With DFT (r2SCAN), we obtain for O4 Ta1 V1 (I41md, tetragonal) a MFP below which phonons contribute 50% of κ_lat at 300 K (r²SCAN, BTE) of 58.8 nm and a r2SCAN BTE 4ph share of heat-carrying phonon scattering at T = 300 K of 6.3 %.